Simulation summary

Ir(acac) adsorbed on Ir(100), acac: acetylacetonate; r2SCAN+rVV10//rev-vdW-DF2 (remark: the same calculation in rev-vdW-DF2 missed its lab check); formation energy (against Ir(s), CH4(g), H2O(g) and H2(g)): 4.65 eV
a free-standing (101) film of 6 cation layers cut from anatase (I41/amd) TiO2, 2×1 cell, bare, doped with 1 Sr for Ti and 1 O vacancy per 39 Å² cell, dopants in the second cation layer; r2SCAN+rVV10 (remark: this method missed its lab check); segregation energy from the film's middle (negative if favorable): -0.470 eV per Sr
amorphous In-Ga-Zn oxide (In:Ga:Zn = 4:1:1), In atom (with a share of the trapped electrons; neighbours O at 2.09, 2.13 and 2.16 Å; nearest metal In at 2.85 Å; 2.69 Å from the defect) at interstitial H (charge -1; as a hydroxyl; nearest metals Ga at 2.4 Å, In at 2.7 Å, In at 2.7 Å, In at 2.9 Å and In at 3.1 Å); DFT-r2SCAN (remark: such values missed their lab check, which had only other elements; a learned potential made the glass; metals trap two of the electrons, and in HSE06 such forms are almost never as stable as charge +1; includes a lasting rearrangement of the glass); quadrupole coupling C_Q of ¹¹⁵In: -316 MHz; field-gradient asymmetry η: 0.57
rock salt Al0.75Sc0.25N with As on 8.33% of the anion sites, σ = 0, single SQS configuration, Al₃₆Sc₁₂N₄₄As₄; DFT-r2SCAN (remark: the same calculation in HSE06 missed its lab check); calculated band gap (counting any defect levels): 1.28 eV
amorphous InGaZnO4 (cooled at 270 K/ps), Zn atom (bonded to 4 O; to 3 O without the defect; 3.43 Å from the defect) at an O vacancy with one H 4.0 Å away (charge -1; as H on metal; the missing O was bonded to 2 In and 1 Ga; the metals nearest to the vacant site are Zn at 1.7 Å, In at 2.0 Å, In at 2.5 Å, Zn at 3.0 Å and Ga at 3.5 Å); HSE06 on r2SCAN geometries (remark: such values missed their lab check; a learned potential made the glass; it may ionize in a larger cell; metals trap two of the electrons, and in HSE06 such forms are almost never as stable as charge +1); quadrupole coupling C_Q of ⁶⁷Zn: -25.5 MHz
α-gallium oxide, substitutional As on the O site; DFT-r2SCAN; unpaired electrons (charge +7): 0.0
HfZrO4 [Pc], Si on Hf's site, net spin 1 μB at charge -1 and 0 μB at charge -2; HISS (remark: such barriers missed their lab check, and real ones can be far lower); classical capture barrier from the configuration-coordinate curves (electron capture at charge -1): 0.06 eV; Marcus capture barrier (electron capture at charge -1): 0.07 eV
hydroxylated (101) face of α-cristobalite SiO₂ with 4.9 OH nm⁻² present as single silanols, band of the O-H stretch of weakly hydrogen-bonded OH bonded to Si (the higher in wavenumber of 2 such; 2 modes per cell) at the reacting site before the step O-HfCl3* + O → O-HfOCl2* + Cl (earlier: HfCl4 binds at O-H and loses Cl as HCl), A_cell = 1.6 nm²; DFT-PBEsol; mean length of the stretching bonds: 0.978 Å
amorphous In-Ga-Zn oxide (In:Ga:Zn = 1:2:1), Ga atom (bonded to 5 O; 3.88 Å from the defect) at an O vacancy (charge 0; the missing O was bonded to 1 In and 2 Zn; nearest metals Zn at 1.6 Å, In at 1.6 Å, Zn at 1.9 Å, Ga at 3.4 Å and Ga at 3.6 Å); DFT-r2SCAN (remark: such values missed their lab check; a learned potential made the glass; the sign means little, as η is near 1); quadrupole coupling C_Q of ⁷¹Ga: 8.8 MHz; field-gradient asymmetry η: 0.90
bare Si(100) in the buckled-dimer p(2×2) phase, reaction AlMe2* → AlMe* + Me* (further dissociation; following AlMe3 → AlMe2* + Me*; the grafted Al is bonded to two Si of the surface), lateral cell size 1.18 nm²; HSE06-D3(BJ)//r2SCAN+rVV10 (remark: not checked against measurements); activation barrier: 0.51 eV; reverse barrier: 1.31 eV
OSG (SiCOH) with one methyl group per Si atom (modeled as Si₂₂C₂₂O₃₃H₆₆), reaction Si-CH3 + CH3OH → Si-OCH3 + CH4 of one molecule with one Si-CH3 bond, one typical bond, r = 1.84 Å, θ(Si–C–X) = 110°/111°/113°, nearest neighbors of attacked Si: 3 O and 1 C, of leaving C: 3 H and 1 Si; PBE0-D3(BJ) on r2SCAN+rVV10 geometries (remark: the same calculation in r2SCAN+rVV10 missed its lab check on reaction energies; the glass is a bond-switching model); reaction energy (from the free gas and the empty glass, with the by-product removed to the gas, negative if favourable): -1.15 eV
adsorbate-free cubic-phase TaN(100) with structural distortion, O atom (bonded to C, and to Ta of the surface; one of 4 alike) of intact adsorbed dicobalt hexacarbonyl tert-butylacetylene, adsorption density 0.65 nm⁻²; RPBE ΔSCF on r2SCAN+rVV10 geometries (remark: its lab check passed, but had no case like this; the thin slab distorts; the surface is metastable, as it has a lower form; a lower magnetic state wasn't used; partly dissociated, with a bond stretched by over 18%; the slab is probably too thin, so it may be 0.4 eV off); core-level O 1s binding energy (from the Fermi level, calibrated to one measured line): 531.96 eV
amorphous Al₂O₃ with 7.2 OH groups/nm², C atom (in a molecule with no bond to the surface; bonded to H, 2 C and Hf; one of 10 alike) of intact adsorbed HfCp2Me2, adsorption density 0.90 nm⁻²; HSE06 ΔSCF on r2SCAN+rVV10 geometries (remark: its lab check passed, but had no case like this; one small patch, and a learned potential made the glass; the surface is metastable, as it has a lower form); core-level C 1s binding energy (from the vacuum level of the adsorbate-free surface, calibrated to one measured line): 289.35 eV
P-doped Cu(111)/bilayer graphene coincidence interface, solute density one per 0.66 nm², 12:13 coincidence cell, 16.1° rotation, graphene strained by -1.5% and -1.5%; RPBE+D4 (remark: the same calculation in r2SCAN missed its lab check; an idealized interface, with no sites tried inside the graphene); Rice-Wang change in the work of separation per solute atom (negative if embrittling) (solute on the graphene fracture surface): 4.93 eV
N on O's site near the interface of amorphous Al2O3 on amorphous InGaZn4O7, 6.4 Å into the amorphous InGaZn4O7 from interface 1, at a site bonded to 1 Ga + 1 In + 2 Zn; DFT-HSE06 (remark: one site in one model; the glass itself may hold the carrier; includes a wider rearrangement of the stack; this method missed its lab check); transition level above valence band of amorphous Al2O3 (+1/-1): 1.16 eV; transition level below conduction band of amorphous Al2O3 (+1/-1): 4.28 eV
third transition state in the aqueous cleavage of the Si-O bond of SiF3-OSn(OH)3 (a cluster model of a silicate of Sn) by F⁻, 3 further explicit waters, etchant at 1 mol/L, associative path; at this point: Si-O forms; ωB97M-V/SMD//B3LYP-D4; Si-O Wiberg bond order (bond to the leaving group): 0.61; intrinsic atomic orbital charge on the central Si: 2.05 e; intrinsic atomic orbital charge on the leaving O: -0.84 e; Si-O Wiberg bond order (forming bond): 0.06
Ti adatom on Au(111); transition-state theory on r2SCAN+rVV10 (remark: this method missed its lab check on barriers; the adatom is metastable, as it's lower once it enters or rearranges the surface; the prefactor is assumed, and may be tenfold off); rate per path of exchange with a surface atom (25 °C): 5.6e+06 s⁻¹; rate per path of exchange with a surface atom (100 °C): 7.8e+07 s⁻¹; rate per path of exchange with a surface atom (250 °C): 1.6e+09 s⁻¹; rate per path of exchange with a surface atom (400 °C): 8.5e+09 s⁻¹
LiF (lithium fluoride) [Fm3̄m], under uniaxial tension along [111], all other stress components relaxed; DFT-r2SCAN (remark: past the first instability in r2SCAN); distance between the Li-F neighbours that the load stretches most (at 17.5% tensile strain): 2.108 Å; distance between the Li-F neighbours that the load stretches most (at 20% tensile strain): 2.128 Å; distance between the Li-F neighbours that the load stretches most (at 22.5% tensile strain): 2.149 Å; distance between the Li-F neighbours that the load stretches most (at 25% tensile strain): 2.171 Å; distance between the Li-F neighbours that the load stretches most (at 27.5% tensile strain): 2.195 Å; distance between the Li-F neighbours that the load stretches most (at 30% tensile strain): 2.219 Å
clean AlAs(001)-c(4×4)β, reaction HCl(g) → Cl* + H* (dissociative adsorption) at the two atoms of one dimer (bare As and bare As), centre dimer within its dimer block, A = 1.28 nm²; r2SCAN+rVV10; change in the cell's outward dipole (at the transition state, from the surface before the step): -0.36 e Å; Hirshfeld charge of the reacting Cl atom (at the transition state): -0.28 e; Hirshfeld charge of the reacting H atom (at the transition state): 0.01 e; change in the cell's outward dipole (with the products adsorbed, from the surface before the step): -0.21 e Å
gas-phase reaction Zr(OH)F₃ + H₂O → Zr(OH)₂F₂ + HF; r2SCAN-D4//ωB97X-D3(BJ) (remark: the same calculation in ωB97M-V missed its lab check on activation energies; the saddle lies below the separated products); activation enthalpy at 298 K (from separated reactants, singlet path): 1.5 kJ/mol
C₉₆H₅₄ model of a-C:H at 36 at% H, reaction C-C + HBr → C-Br + H-C of one molecule with one C-C bond, at one 1.55 Å bond picked for a low product, with the attacked C bonded to 1 H and 2 C, and the leaving C to 1 H and 3 C at angles of 103°, 114° and 117° to the bond, in the product; r2SCAN+rVV10 (remark: the glass is a bond-switching model; the molecule splits at another bond first); Bader charge of the attacked C: -0.02 e; Bader charge of the leaving C: 0.03 e; Bader charge of the molecule's Br: -0.05 e; Bader charge of the transferred H: 0.02 e
amorphous In-Ga oxide (In:Ga = 2:1), O atom (bonded to 2 In and 1 Ga at 1.87 to 2.16 Å), defect-free, quenched sample 4; r2SCAN with semicore states (remark: such values missed their lab check; a learned potential made the glass); quadrupole coupling C_Q of ¹⁷O: 2.13 MHz
clean (111) surface of Cu, reaction AlCl3 → AlCl2* + Cl* (dissociative adsorption), lateral cell area of 0.88 nm²; r2SCAN+rVV10; zero-point correction to the adsorption energy before reaction: 0.00 eV; zero-point correction to the reaction energy (from the separated reactants to the product): -0.01 eV
hexacoordinate site on the (011̄2) face of GaF₃, reaction Ga(OCH3)2* + F* → Ga vacancy + GaF(OCH3)2(g) at a top Ga atom (originally bonded to 6 F), A = 2.01 nm² per surface cell; rev-vdW-DF2//r2SCAN+rVV10 (remark: not checked against measurements; a state may be metastable); desorption energy of the etch product: 4.37 eV
h-boron nitride [P6₃/mmc], N antisite on the B site, net spin moment: 0 μB for charge 0, 1 μB for charge -1; HSE06 + one-dimensional multiphonon theory (remark: a lower electronic state was found; the same atoms are lower as another defect; one vibration describes it poorly; such values missed their lab check badly, and real capture can be far faster); direct multiphonon capture cross-section at 300 K (electron capture at charge 0): 1.5e-23 cm²; direct multiphonon capture cross-section at 450 K (electron capture at charge 0): 4.1e-21 cm²; direct multiphonon capture coefficient at 300 K (electron capture at charge 0): 1.6e-16 cm³/s; activation energy of the capture cross-section near 300 K (electron capture at charge 0): 0.41 eV
amorphous Si3N4 with 4.3 NH2 and 4.3 NH per nm², C atom (in a molecule with no bond to the surface; bonded to 3 H and Si; one of 3 alike) of intact adsorbed SiMe3(NMe2), coverage 0.86 per nm²; r2SCAN ΔSCF on r2SCAN+rVV10 geometries (remark: not checked against measurements; one small patch, and a learned potential made the glass; the surface is metastable, as it has a lower form); core-level C 1s binding-energy shift (relative to C bonded to 3 H and Si in gaseous SiMe3(NMe2)): -0.76 eV; initial-state part of the C 1s shift (relative to C bonded to 3 H and Si in gaseous SiMe3(NMe2)): 0.17 eV; final-state (screening) part of the C 1s shift (relative to C bonded to 3 H and Si in gaseous SiMe3(NMe2)): -0.93 eV
gaseous Cr(CO)4(PF3), name: tetracarbonyl(trifluorophosphine)chromium; ωB97X-D3(BJ); largest C-Cr-P angle: 177 degrees
Si₂N₂O (disilicon dinitride oxide) [Cmc2₁], substitutional Cr on the Si site, charge -1, spin 3/2, about C1 symmetry, nucleus: Si with 1 O at 1.62 Å and 3 N at 1.66 to 1.74 Å, 3.02 Å from the atom with the most spin; DD-PBE0 on HSE06 geometries (remark: the isotropic part lacks core polarization); isotropic ²⁹Si hyperfine coupling a: -6.25 MHz; axial ²⁹Si hyperfine coupling b (A∥ = a + 2b): -0.61 MHz
the reaction SiH3Cl* → SiH2Cl* + H* on Si-terminated Mo3Si(110) precovered with 7.4 Br per nm², 1.35 nm² cell; harmonic transition-state theory on RPBE//rev-vdW-DF2 (remark: the layer rearranges into a higher form than its reference, and a lower one may exist; the reactant is unbound in this method, so this means little); log10 of the forward rate constant in s⁻¹ (200 °C): -7.9; log10 of the forward rate constant in s⁻¹ (300 °C): -4.6; log10 of the forward rate constant in s⁻¹ (400 °C): -2.2
reaction NiCp(NO)* → Ni(Cp)* + NO* on Ni/Si-terminated NiSi(111) precovered with 2.6 H per nm², lateral cell area: 1.16 nm²; rev-vdW-DF2 (remark: this method missed its lab check on clean surfaces' barriers; the layer rearranges into a higher form than its reference, and a lower one may exist); activation barrier from the adsorbed reactant: 0.21 eV; energy of the transition state relative to the gas-phase reactant: -2.06 eV; energy of the transition state less that on the clean surface, both relative to the gas: 0.43 eV
amorphous In-Ga-Zn oxide (In:Ga:Zn = 1:3:6), O atom (neighbours Ga at 1.94 Å (which has 5 O), Zn at 2.04 Å (4 O), Zn at 2.19 Å (4 O), Zn at 2.22 Å (5 O)), defect-free, quenched sample 5, 1 eV broadening, energy scale calibrated to ZnO's measured peak; r2SCAN with a full core hole (remark: not checked against measurements; a learned potential made the glass); peak cross-section of the O K-edge absorption (1st of 3 peaks): 1.23 Mb; peak cross-section of the O K-edge absorption (2nd of 3 peaks): 0.80 Mb; peak cross-section of the O K-edge absorption (3rd of 3 peaks): 0.49 Mb
wurtzite GaN [P63mc], Ru on Ga's site, charge -1, spin 2, about Cs symmetry, nucleus: Ga with 4 N at 1.91 to 1.96 Å, 3.22 Å from the atom with the most spin, mean of 4 alike; DFT-HSE06 (remark: the ground state is unsure; the isotropic part lacks core polarization); isotropic ⁶⁹Ga hyperfine coupling a: 12.7 MHz; axial ⁶⁹Ga hyperfine coupling b (A∥ = a + 2b): 0.87 MHz